DFT results

Task: estimate the PBEsol on HSE06 bands+SOC result for r-BN (R3m) (at 4 GPa).
Answer: electron mobility at 300 K (mean over directions) 293.2 cm²/(V s), electron mobility at 300 K (in the basal plane) 341.9 cm²/(V s), electron mobility at 300 K (along c) 195.9 cm²/(V s), hole mobility at 300 K (mean over directions) 133.7 cm²/(V s), hole mobility at 300 K (in the basal plane) 179.7 cm²/(V s) and hole mobility at 300 K (along c) 41.62 cm²/(V s)
In the lab, BN (cubic, F-43m) shows a hole mobility of 500 cm²/(V s) (5e+18 carriers per cm³, Hall mobility, p-type) and a hole mobility of 500 cm²/(V s) (300 K, p-type, acceptor concentration 5e18 cm-3). In the lab, BN (cubic, F-43m) at ambient pressure shows a hole mobility of 500 cm²/(V s) (300 K). In the lab, BN (zincblende, F-43m) shows an electron mobility of 200 cm²/(V s) (n-type, highest achieved, donor density 6e16 cm-3).

Task: estimate the PBEsol on HSE06 bands+SOC result for tetragonal intermetallic BeOsSn (I4mm, No. 107).
Answer: electron mobility at 300 K (mean over directions) 147.3 cm²/(V s), electron mobility at 300 K (in the basal plane) 133.9 cm²/(V s), electron mobility at 300 K (along c) 174.0 cm²/(V s), hole mobility at 300 K (mean over directions) 819.7 cm²/(V s), hole mobility at 300 K (in the basal plane) 604.6 cm²/(V s) and hole mobility at 300 K (along c) 1250 cm²/(V s)

Q: What does PBEsol on HSE06 bands+SOC give for monoclinic sodium indium telluride NaInTe$_2$ (C2, No. 5)?
A: The electron mobility at 300 K (mean over directions) is 442.3 cm²/(V s) and the hole mobility at 300 K (mean over directions) is 26.79 cm²/(V s).

Q: What does PBEsol on HSE06 bands+SOC give for rhombohedral ZnAlAsSe (R3m, No. 160)?
A: The electron mobility at 300 K (mean over directions) is 1045 cm²/(V s), the electron mobility at 300 K (in the basal plane) is 989.0 cm²/(V s), the electron mobility at 300 K (along c) is 1156 cm²/(V s), the hole mobility at 300 K (mean over directions) is 134.4 cm²/(V s), the hole mobility at 300 K (in the basal plane) is 174.7 cm²/(V s) and the hole mobility at 300 K (along c) is 53.74 cm²/(V s).